Calculated properties

SnAl₂O₅ [Pnnm] by G0W0@r²SCAN → smallest direct quasiparticle gap from G0W0 on top of r2SCAN 5.56 eV, direct QP gap minus fundamental QP gap (G_0W_0 from r2SCAN) 0.00 eV
RuSi₂ [Cmce], start: r²SCAN by G0W0@r²SCAN → smallest direct quasiparticle gap from G0W0 on top of r2SCAN 1.01 eV, direct QP gap minus fundamental QP gap (G_0W_0 from r2SCAN) 0.00 eV